Computed values

compound  system  theory  smallest-magnitude principal value of the ⁴⁷Ti hyperfine tensor [MHz]  intermediate-magnitude principal value of the ⁴⁷Ti hyperfine tensor [MHz]  ⁴⁷Ti hyperfine matrix eigenvalue with the largest absolute value [MHz]  core spin-polarisation contribution to the ⁴⁷Ti Fermi contact term [MHz]
rutile O$_2$Ti  Al$_{Ti}$, charge 0, spin 1/2, about C1 symmetry, nucleus: Ti with 6 O at 1.84 to 2.17 Å, 2.17 Å from the atom with the most spin  HSE06  2.37  2.70  2.97  -0.90